Simulation summary

YNi2Ge, (10-10)-oriented film, roughly 10 angstroms thick, using the ordered phase's crystallographic axes | DFT-HSE06 | density of states within about 0.2 eV of the Fermi level: 0.413 states/eV per atom